crystal; space group; method; result; experiment
stannite-type CFTSe; -; r2SCAN; "G 24.5 GPa; E 65.2 GPa; Poisson's ratio (μ) 0.33; mass per unit volume 5.58 g/cm^3; bulk modulus of elasticity 64.0 GPa; universal anisotropic index 0.95"; density 5.59 g/cm³ (tetragonal, X-ray density)
Y₃Ag₃HfTe₈; R3̄m; r²SCAN+rVV10; formation energy from the elements -0.99 eV atom⁻¹; -